C$_6$H$_6$N$_2$OS$_2$ (P2$_1$, No. 4), at p = 1 GPa by SevenNet-0+D3(BJ) (machine-learned potential) (remark: doubtful: it relaxed to a cell whose proportions differ from the given one's by over 8%) => wavenumber of the lowest-lying optical phonon at the Brillouin zone centre (negative if imaginary) 61.89 cm-1
BaSrPt (P4/nmm, No. 129) by PET-MAD-S 1.6 (machine-learned potential) => wavenumber of the lowest-lying optical phonon at the Brillouin zone centre (negative if imaginary) 33.96 cm-1
BePb$_3$S$_4$ (I$\bar{4}$2m, No. 121) by DFT (PBEsol) => wavenumber of the lowest-lying optical phonon at the Brillouin zone centre (negative if imaginary) -53.19 cm-1
CoPt2Pd3 (R32) by EAM (force field) => wavenumber of the lowest-lying optical phonon at the Brillouin zone centre (negative if imaginary) 82.11 cm-1
Sr2Ge3O8 (C2/m) by MACE-MPA-0 (machine-learned potential) => wavenumber of the lowest-lying optical phonon at the Brillouin zone centre (negative if imaginary) 22.97 cm-1
Au$_2$Ni$_2$In$_2$BiSb (Pm, No. 6) by PET-OMat-S (machine-learned potential) => wavenumber of the lowest-lying optical phonon at the Brillouin zone centre (negative if imaginary) 33.41 cm-1
KTlPb$_2$Br$_6$ (R3, No. 146) by PET-OMAD-S (machine-learned potential) => wavenumber of the lowest-lying optical phonon at the Brillouin zone centre (negative if imaginary) 30.51 cm-1
TaPd$_2$In (P4/mmm, No. 123) by DFT (PBEsol) => wavenumber of the lowest-lying optical phonon at the Brillouin zone centre (negative if imaginary) 78.12 cm-1
Ba2GaNbO6 (P4/mmm) by HSE06 hybrid DFT => wavenumber of the lowest-lying optical phonon at the Brillouin zone centre (negative if imaginary) -109.5 cm-1
C4H12F4O2Se2Sn2 (P-1), at 8 GPa by MACE-MPA-0+D3(BJ) (machine-learned potential) => wavenumber of the lowest-lying optical phonon at the Brillouin zone centre (negative if imaginary) 65.01 cm-1
RbCaLuF6 (P-6) by r2SCAN meta-GGA => wavenumber of the lowest-lying optical phonon at the Brillouin zone centre (negative if imaginary) 69.17 cm-1
Rh7Ag (Fm-3m) by GFN1-xTB (tight binding) => wavenumber of the lowest-lying optical phonon at the Brillouin zone centre (negative if imaginary) 108.0 cm-1
HgZn$_4$Se$_4$Te (R3m, No. 160) by MACE-MPA-0+D3(BJ) (machine-learned potential) => wavenumber of the lowest-lying optical phonon at the Brillouin zone centre (negative if imaginary) 13.93 cm-1
SrIrGaO6 (P312) by PET-OMat-S (machine-learned potential) => wavenumber of the lowest-lying optical phonon at the Brillouin zone centre (negative if imaginary) 109.1 cm-1
HfAl$_{12}$ (Fm$\bar{3}$m, No. 225) by PET-OMAD-S (machine-learned potential) => wavenumber of the lowest-lying optical phonon at the Brillouin zone centre (negative if imaginary) -177.0 cm-1
SnGeSeTe (Pmmm) by PET-MAD-S 1.6 (machine-learned potential) => wavenumber of the lowest-lying optical phonon at the Brillouin zone centre (negative if imaginary) -134.1 cm-1
Ba$_3$Bi$_4$O$_9$ (R32, No. 155) by MACE-MPA-0 (machine-learned potential) => wavenumber of the lowest-lying optical phonon at the Brillouin zone centre (negative if imaginary) 40.61 cm-1
NiAg2In3 (P3m1) by SevenNet-l3i5 (machine-learned potential) => wavenumber of the lowest-lying optical phonon at the Brillouin zone centre (negative if imaginary) 16.21 cm-1
RuNiPtIn (F-43m) by SOGGA => wavenumber of the lowest-lying optical phonon at the Brillouin zone centre (negative if imaginary) 116.6 cm-1
Ba$_2$CuH$_6$ (I4/mmm, No. 139) by SevenNet-0 (machine-learned potential) => wavenumber of the lowest-lying optical phonon at the Brillouin zone centre (negative if imaginary) -713.6 cm-1
C$_6$H$_8$FNS$_2$ (P4$_1$, No. 76) by SevenNet-0+D3(BJ) (machine-learned potential) => wavenumber of the lowest-lying optical phonon at the Brillouin zone centre (negative if imaginary) 35.76 cm-1
Ca$_3$AlO$_4$F (I4/mcm, No. 140) by SevenNet-l3i5 (machine-learned potential) => wavenumber of the lowest-lying optical phonon at the Brillouin zone centre (negative if imaginary) -43.92 cm-1
Hf$_2$Cu$_6$C (Fm$\bar{3}$m, No. 225) by PET-OMat-S (machine-learned potential) => wavenumber of the lowest-lying optical phonon at the Brillouin zone centre (negative if imaginary) -37.66 cm-1
HfPd$_2$Te$_3$Se$_3$ (P3m1, No. 156) by MACE-MPA-0 (machine-learned potential) => wavenumber of the lowest-lying optical phonon at the Brillouin zone centre (negative if imaginary) 11.17 cm-1